DFT results

TiRu5Al4 (space group P4/mmm), at 10 GPa | DFT (r2SCAN) | cell parameter a: 2.969 Å | unit-cell edge length c: 14.73 Å | calculated density: 8.456 g/cc | average nearest-neighbor distance ⟨dNN⟩: 2.560 Å | minimum first-shell distance around Ti: 2.585 Å | maximum distance from Ti to its first-shell neighbors: 2.585 Å
V₅Ni (space group #194), at the lattice parameters of Ta₅Ni | BLYP | electronic DOS in a window of about ±0.4 eV centered on the Fermi energy: 1.795 states/eV per atom | maximum local spin moment: 0.000 μ_B